## Mg2Zn3O5 (R3m, No. 160)
DFT-PBE results
effective mass of electrons: 0.22 mₑ

## InAl3P4 (P3m1, No. 156)
rSCAN results
effective mass of electrons: 0.38 mₑ

## Sc4In3YN8 (Pm, No. 6), -1.6% biaxial strain in the (001) plane
DFT (r2SCAN) results
remark: doubtful
effective mass of electrons: 0.45 mₑ

## BaSnHf2O6 (Pmm2, No. 25)
GLLB-SC results
effective mass of electrons: 0.87 mₑ

## α-quartz silica, +1.2% biaxial strain in the (0001) plane
PBEsol+D3(BJ) results
effective mass of electrons: 1.05 mₑ
experiment: SiO2 (amorphous): electron mass 0.5 m_e (film, tunnelling effective mass, thermally grown thin oxide, Fowler-Nordheim tunnelling)

## Rb12IClBr10 (C2/m, No. 12), at 4.5 GPa
DFT (r2SCAN) results
effective mass of electrons: 0.31 mₑ

## GaAlN2 (P3m1)
LDA (VWN) results
effective mass of electrons: 0.23 mₑ

## YGa2AlN4 (P-42m, No. 111)
DFT (LDA) results
effective mass of electrons: 0.21 mₑ

## ZrSi3O8 (C2/m, No. 12)
DFT (r2SCAN) results
effective mass of electrons: 1.30 mₑ

## Y3AlO6 (R-3, No. 148)
DFT (LDA) results
effective mass of electrons: 1.92 mₑ

## Mo2SSe3 (P3m1, No. 156), +1.5% shear strain between [1-100] and [11-20]
GFN1-xTB (tight binding) results
effective mass of electrons: 0.91 mₑ

## GeBi3SbS7 (P3m1)
rev-vdW-DF2 results
effective mass of electrons: 0.23 mₑ